First-principles data

formula & symmetry & method & shear modulus [GPa] & Young's modulus [GPa] \\
\hline
NiGaGe & R-3m, rhombohedral & r2SCAN meta-GGA & 38 & 104 \\
TiTa2O7 & Ima2 & r2SCAN meta-GGA & 74 & 196 \\
NbSb & P4/n, tetragonal & r2SCAN meta-GGA & 48 & 123 \\
NaSc(CO3)2 & R-3, rhombohedral & r2SCAN meta-GGA & 35 & 88 \\
Zn2In2GaAs3Te2 & C2, monoclinic & r2SCAN+rVV10 & 29 & 75 \\
delta-LiAlO2 & - & r2SCAN meta-GGA & 142 & 335 \\
Cs2Mg8SbAs5 & P4/mmm & r2SCAN meta-GGA & 18 & 45 \\
YNi2Zn3 & P6/mmm, hexagonal & r2SCAN meta-GGA & 42 & 112 \\
Li2CdGeSe4 & I-42m, tetragonal & r2SCAN+rVV10 & 16 & 41 \\
LaAlF6 & R-3, rhombohedral & r2SCAN meta-GGA & 50 & 125 \\
LuMg2 & Cmcm, orthorhombic & r2SCAN meta-GGA & 27 & 68 \\
Ba3CrO5 & P4/mmm, tetragonal & r2SCAN meta-GGA & 51 & 131 \\
NiPt6Zn2 & I4/mmm, tetragonal & r2SCAN meta-GGA & 81 & 216 \\
NaNbO2 & R-3m & DFT (PBEsol) & 76 & 194 \\
Sc3Ta2S10 & P-1 & r2SCAN+D4 & 22 & 55 \\
Tm2TiO5 & Pnma, orthorhombic & r2SCAN meta-GGA & 77 & 200 \\